Computed values

Compound	Symmetry	Theory	Result
ScGa6Al2	P21/c	r2SCAN	imaginary part of the interband dielectric function at 3 eV 18; imaginary part of the interband dielectric function at 5 eV 5.0
La₂NiPt₃Si₄	P4̄m2	r2SCAN	imaginary part of the interband dielectric function at 0.5 eV 58; imaginary part of the interband dielectric function at 0.75 eV 39; imaginary part of the interband dielectric function at 1 eV 32; imaginary part of the interband dielectric function at 1.25 eV 19; imaginary part of the interband dielectric function at 1.5 eV 15; imaginary part of the interband dielectric function at 2 eV 12
Y₂IrPd	P4/mmm	r2SCAN	imaginary part of the interband dielectric function at 0.5 eV 35; imaginary part of the interband dielectric function at 0.75 eV 39; imaginary part of the interband dielectric function at 1 eV 34; imaginary part of the interband dielectric function at 1.25 eV 22; imaginary part of the interband dielectric function at 1.5 eV 14; imaginary part of the interband dielectric function at 2 eV 8.4
Nb4SnC2N	P-6m2	r2SCAN	imaginary part of the interband dielectric function at 0.5 eV 89; imaginary part of the interband dielectric function at 0.75 eV 58; imaginary part of the interband dielectric function at 1 eV 42; imaginary part of the interband dielectric function at 1.25 eV 25; imaginary part of the interband dielectric function at 1.5 eV 16; imaginary part of the interband dielectric function at 2 eV 20
D022 TaPd₃	I4/mmm	r2SCAN	imaginary part of the interband dielectric function at 0.5 eV 1.2; imaginary part of the interband dielectric function at 0.75 eV 7.9; imaginary part of the interband dielectric function at 1 eV 11; imaginary part of the interband dielectric function at 1.25 eV 16; imaginary part of the interband dielectric function at 1.5 eV 21; imaginary part of the interband dielectric function at 2 eV 25
Au₃Ga	Cmcm	r2SCAN	imaginary part of the interband dielectric function at 3 eV 7.0; imaginary part of the interband dielectric function at 5 eV 4.9
ScZrGa₃	Cmcm	r2SCAN	imaginary part of the interband dielectric function at 0.5 eV 44; imaginary part of the interband dielectric function at 0.75 eV 27; imaginary part of the interband dielectric function at 1 eV 23; imaginary part of the interband dielectric function at 1.25 eV 20; imaginary part of the interband dielectric function at 1.5 eV 19; imaginary part of the interband dielectric function at 2 eV 17
DyZn5Al3	I4/mmm	r2SCAN	imaginary part of the interband dielectric function at 3 eV 19; imaginary part of the interband dielectric function at 5 eV 5.2
La₂TiRh₃P₄	P4̄m2	r2SCAN	imaginary part of the interband dielectric function at 3 eV 11; imaginary part of the interband dielectric function at 5 eV 9.9
NdPdCd₂	Cmcm	r2SCAN	imaginary part of the interband dielectric function at 0.5 eV 57; imaginary part of the interband dielectric function at 0.75 eV 39; imaginary part of the interband dielectric function at 1 eV 34; imaginary part of the interband dielectric function at 1.25 eV 26; imaginary part of the interband dielectric function at 1.5 eV 21; imaginary part of the interband dielectric function at 2 eV 24
CaY₄Sb₅	Immm	r²SCAN+rVV10	imaginary part of the interband dielectric function at 3 eV 9.9; imaginary part of the interband dielectric function at 5 eV 9.0
MnAlO4	I41md	r²SCAN+U	imaginary part of the interband dielectric function at 3 eV 3.7; imaginary part of the interband dielectric function at 5 eV 6.4
NbV2Ga	P4/mmm	r2SCAN	imaginary part of the interband dielectric function at 0.5 eV 23; imaginary part of the interband dielectric function at 0.75 eV 41; imaginary part of the interband dielectric function at 1 eV 32; imaginary part of the interband dielectric function at 1.25 eV 30; imaginary part of the interband dielectric function at 1.5 eV 32; imaginary part of the interband dielectric function at 2 eV 30
Sr₄CaNb₃O₁₂	Im3̄m	r2SCAN	imaginary part of the interband dielectric function at 3 eV 0.04; imaginary part of the interband dielectric function at 5 eV 2.5
Sc₃Ru₃GeAs₂	P6̄2m	r2SCAN	imaginary part of the interband dielectric function at 3 eV 20; imaginary part of the interband dielectric function at 5 eV 7.4
IrAgZn₂	P4/mmm	r2SCAN	imaginary part of the interband dielectric function at 0.5 eV 23; imaginary part of the interband dielectric function at 0.75 eV 17; imaginary part of the interband dielectric function at 1 eV 12; imaginary part of the interband dielectric function at 1.25 eV 12; imaginary part of the interband dielectric function at 1.5 eV 11; imaginary part of the interband dielectric function at 2 eV 10
LaIrAl₄	Cmcm	r2SCAN	imaginary part of the interband dielectric function at 0.5 eV 50; imaginary part of the interband dielectric function at 0.75 eV 52; imaginary part of the interband dielectric function at 1 eV 39; imaginary part of the interband dielectric function at 1.25 eV 32; imaginary part of the interband dielectric function at 1.5 eV 28; imaginary part of the interband dielectric function at 2 eV 17
Pd₂Au₆Ga	P1̄	r2SCAN	imaginary part of the interband dielectric function at 0.5 eV 70; imaginary part of the interband dielectric function at 0.75 eV 27; imaginary part of the interband dielectric function at 1 eV 13; imaginary part of the interband dielectric function at 1.25 eV 9.9; imaginary part of the interband dielectric function at 1.5 eV 11; imaginary part of the interband dielectric function at 2 eV 11
Sr2YPt4Ga3	P-4m2	r2SCAN	imaginary part of the interband dielectric function at 3 eV 8.3; imaginary part of the interband dielectric function at 5 eV 6.5
Y₂Pt₅Cu₅	Pmmm	r2SCAN	imaginary part of the interband dielectric function at 3 eV 10; imaginary part of the interband dielectric function at 5 eV 6.8
CaMg2In9	P4/mmm	r2SCAN	imaginary part of the interband dielectric function at 3 eV 6.9; imaginary part of the interband dielectric function at 5 eV 1.8
PdPt₂	I4/mmm	r2SCAN	imaginary part of the interband dielectric function at 3 eV 11; imaginary part of the interband dielectric function at 5 eV 4.4
CaYNi₂As₂	P3̄m1	r2SCAN	imaginary part of the interband dielectric function at 3 eV 4.9; imaginary part of the interband dielectric function at 5 eV 7.4
DyAuGe	P6₃mc	r2SCAN	imaginary part of the interband dielectric function at 0.5 eV 14; imaginary part of the interband dielectric function at 0.75 eV 13; imaginary part of the interband dielectric function at 1 eV 11; imaginary part of the interband dielectric function at 1.25 eV 13; imaginary part of the interband dielectric function at 1.5 eV 17; imaginary part of the interband dielectric function at 2 eV 37
NiRhSn4	I4/mcm	r2SCAN	imaginary part of the interband dielectric function at 0.5 eV 50; imaginary part of the interband dielectric function at 0.75 eV 44; imaginary part of the interband dielectric function at 1 eV 35; imaginary part of the interband dielectric function at 1.25 eV 35; imaginary part of the interband dielectric function at 1.5 eV 32; imaginary part of the interband dielectric function at 2 eV 22
Mg2RhHg2	I4/mmm	r2SCAN	imaginary part of the interband dielectric function at 3 eV 11; imaginary part of the interband dielectric function at 5 eV 3.8
TbRh₃C	Pm3̄m	r2SCAN	imaginary part of the interband dielectric function at 0.5 eV 19; imaginary part of the interband dielectric function at 0.75 eV 22; imaginary part of the interband dielectric function at 1 eV 24; imaginary part of the interband dielectric function at 1.25 eV 26; imaginary part of the interband dielectric function at 1.5 eV 23; imaginary part of the interband dielectric function at 2 eV 22
La₅In₄Ge	P4/mmm	r2SCAN	imaginary part of the interband dielectric function at 3 eV 11; imaginary part of the interband dielectric function at 5 eV 6.2
TaRhPd	I4mm	r2SCAN	imaginary part of the interband dielectric function at 0.5 eV 43; imaginary part of the interband dielectric function at 0.75 eV 25; imaginary part of the interband dielectric function at 1 eV 18; imaginary part of the interband dielectric function at 1.25 eV 19; imaginary part of the interband dielectric function at 1.5 eV 17; imaginary part of the interband dielectric function at 2 eV 12
RhIr2Cu	P4mm	r2SCAN	imaginary part of the interband dielectric function at 3 eV 15; imaginary part of the interband dielectric function at 5 eV 5.6
AgZn₄Al₂	R3̄m	r2SCAN	imaginary part of the interband dielectric function at 0.5 eV 152; imaginary part of the interband dielectric function at 0.75 eV 111; imaginary part of the interband dielectric function at 1 eV 73; imaginary part of the interband dielectric function at 1.25 eV 62; imaginary part of the interband dielectric function at 1.5 eV 41; imaginary part of the interband dielectric function at 2 eV 19
Ag₂S	P2₁2₁2₁	r2SCAN	imaginary part of the interband dielectric function at 0.5 eV 4.4; imaginary part of the interband dielectric function at 0.75 eV 3.3; imaginary part of the interband dielectric function at 1 eV 3.1; imaginary part of the interband dielectric function at 1.25 eV 3.2; imaginary part of the interband dielectric function at 1.5 eV 3.2; imaginary part of the interband dielectric function at 2 eV 4.5